Simulation summary

Task: estimate the OFR2 result for cesium dichlorobromide (space group R-3m, no. 166).
Answer: ΔHf -1.27 eV/atom

Task: estimate the HSE06 result for SnGe5 (space group P63mc, no. 186) (remark: doubtful: it includes the strain energy of another functional's geometry).
Answer: ΔHf 0.06 eV/atom

Task: estimate the vdW-DF3-opt2 result for K2Ag2Cd2SeS3 (space group P1, no. 1) (remark: doubtful: it includes the strain energy of another functional's geometry).
Answer: ΔHf -0.71 eV/atom

Task: estimate the MACE-MPA-0 (machine-learned potential) result for Cs2TaOCl5 (space group I4mm, no. 107).
Answer: ΔHf -2.02 eV/atom

Task: estimate the PET-OMat-S (machine-learned potential) result for ZrNbSi2As2 (space group P4mm).
Answer: ΔHf -0.67 eV/atom

Task: estimate the LDA result for YAg2Zn2 (space group I4/mmm, no. 139).
Answer: ΔHf -0.24 eV/atom

Task: estimate the r²SCAN+SOC result for Sn2Sb2Te5 (space group P-3m1, no. 164) (remark: doubtful: it includes the strain energy of another functional's geometry).
Answer: ΔHf -0.18 eV/atom

Task: estimate the optB88-vdW result for CaPbTeBr2 (space group P2/m, no. 10).
Answer: ΔHf -1.54 eV/atom

Q: What does r2SCAN give for TiNbZn2 (space group P4/mmm, no. 123)?
A: The ΔHf is -0.20 eV/atom.

Q: What does PBEsol give for SnSi6C7 (space group R3m)?
A: The ΔHf is -0.04 eV/atom.

Q: What does PBEsol give for MnFe2Co3Si6 (space group C2/m, no. 12)?
A: The ΔHf is -0.57 eV/atom.

Q: What does r²SCAN+SOC give for Ti2W (space group Cmcm)?
A: The ΔHf is 0.14 eV/atom.

Q: What does TM give for Ti6HfNb2In3 (space group Cmmm, no. 65)?
A: The ΔHf is -0.16 eV/atom.

Task: estimate the r²SCAN+rVV10 result for Fe5MoGe2 (space group P-4m2) (remark: doubtful: it includes the strain energy of another functional's geometry).
Answer: ΔHf 0.04 eV/atom

Q: What does r2SCAN give for Cs2KRbAgAuP2 (space group P1, no. 1)?
A: The ΔHf is -0.50 eV/atom.

Task: estimate the r2SCAN result for Ba2ZrTiSe6 (space group Fm-3m).
Answer: ΔHf -1.77 eV/atom